At the r2SCAN+D3(BJ) level, a sheet of BSe (space group R3m) (thickness of 2 layers) (remark: doubtful: the cell may not be fully relaxed) shows a calculated bandgap of 2.5 eV.
At the r2SCAN level, Zr on the La site (Zr_{La}) in LaAuS₂ (space group Pbcm) (1 of 8 replaced) shows an a of 6.242 Å, a b-axis lattice constant of 7.308 Å, a lattice constant c of 7.866 Å, a mean distance between the dopant and its 11 nearest neighbours of 3.063 Å and a volume change per atom of -2.715 %.